Simulation summary

DFT-HSE06 run on alpha-Al₂O₃, ruthenium in an interstitial position, charge -1, spin 1/2, about C1 symmetry, nucleus: Al with 4 O at 1.78 to 2.00 Å and 1 Ru at 2.28 Å, 2.28 Å from the atom with the most spin (remark: this charge is never the stable one; the isotropic part lacks core polarization) finished: isotropic ²⁷Al HFCC = -19.5 MHz, ²⁷Al anisotropic hyperfine constant b (A∥ = a + 2b) = 1.13 MHz
DD-PBE0 on HSE06 geometries run on wurtzite AlN, platinum atom occupying an aluminum lattice site, charge -1, spin 1, about Cs symmetry, nucleus: Al with 4 N at 1.85 to 1.91 Å, 3.03 Å from the atom with the most spin (remark: the isotropic part lacks core polarization) finished: isotropic ²⁷Al HFCC = -3.89 MHz, ²⁷Al anisotropic hyperfine constant b (A∥ = a + 2b) = 0.53 MHz